At the PBEsol level, a sheet of MoSSe (+4.8% biaxial strain in its plane) shows an E(ε) − E(0) of 60.55 meV atom⁻¹ and a mean normal membrane stress (tension positive) of 6.352 N/m.
According to AM05, anti-CdCl2-type dicesium oxide (biaxially strained by +1% in the (0001) plane) has an E(ε) − E(0) of 0.653 meV atom⁻¹ and an avg. in-plane stress (+ = tension) of 0.291 GPa.
At the PET-OMAD-S (machine-learned potential) level, BST 50/50 [No. 99] (+2.4% strain along the [100] axis, no transverse cell relaxation) shows an E(ε) − E(0) of 6.078 meV atom⁻¹ and a uniaxial stress (tension positive) of 6.422 GPa.
According to MACE-MPA-0 (machine-learned potential), ordered Ge0.5Si0.5C [No. 156] (biaxially strained by +1.2% in the (11-20) plane) has an E(ε) − E(0) of 4.298 meV atom⁻¹ and an avg. in-plane stress (+ = tension) of 4.912 GPa.
According to PET-OMAD-S (machine-learned potential), Al2 C1 S1 [No. 160] (-1% uniaxial deformation along [11-20]) has an E(ε) − E(0) of 0.870 meV atom⁻¹ and a uniaxial stress (tension positive) of -1.830 GPa.
According to PBEsol, In5Sn [R32] (-1% biaxial strain in the (0001) plane) (remark: doubtful) has an E(ε) − E(0) of 1.030 meV atom⁻¹.
According to MACE-MPA-0 (machine-learned potential), MgLu4Pd2Zn [R-3m] (-1.2% biaxial strain in the (0001) plane) has an E(ε) − E(0) of 2.412 meV atom⁻¹ and an avg. in-plane stress (+ = tension) of -1.500 GPa.
According to PBE, HgV2P4O14 [P-1] (-3% biaxial strain in the (010) plane) (remark: doubtful) has an E(ε) − E(0) of 9.358 meV atom⁻¹ and an avg. in-plane stress (+ = tension) of -3.488 GPa.
At the r²SCAN+D3(BJ) level, ordered NaBr0.25Cl0.75 [No. 221] (biaxially strained by +1.5% in the (001) plane) shows an E(ε) − E(0) of 5.111 meV atom⁻¹ and an avg. in-plane stress (+ = tension) of 1.242 GPa.
According to PET-OMat-S (machine-learned potential), Co1 Ni1 V6 [No. 200] (+3% uniaxial deformation along [001]) has an E(ε) − E(0) of 10.72 meV atom⁻¹ and a uniaxial stress (tension positive) of 8.924 GPa.
According to Buckingham (force field), TiO2(B) [C2/m] (-1% biaxial strain in the (001) plane) has an E(ε) − E(0) of 2.946 meV atom⁻¹ and an avg. in-plane stress (+ = tension) of -4.036 GPa.
According to PET-MAD-S 1.6 (machine-learned potential), ScAuGa [P63mc] (+0.8% biaxial strain in the (0001) plane) has an E(ε) − E(0) of 1.342 meV atom⁻¹ and an avg. in-plane stress (+ = tension) of 1.441 GPa.